Calculated properties

compound  symmetry  system  method  density of states within about 0.4 eV of the Fermi level [states/eV per atom]
InBi4Te7  P-3m1  point defect Va_Te^0 (site 3 of 4), 36-atom simulation cell  DFT (LDA)  0.310